Computed values

Compound & Symmetry & Functional & Remark & ΔH$_{mix}$ relative to HgZn$_4$S$_5$ (I$\bar{4}$) and HgZn$_4$Te$_5$ (I$\bar{4}$) [meV per atom] \\
\hline
HgZn$_4$Te$_3$S$_2$ & #1 & HSE06 & doubtful: it includes the strain energy of another functional's geometry & 29.11 \\